VASP (PBE) predicts that Ge in +1.5% strained Si(001) in the presence of Br (Δμ = −0.9 eV) has a threshold chemical potential for clearing of -0.963 eV, a distance to the nearest phase boundary of 0.020 eV and a seg. energy of -0.317 eV.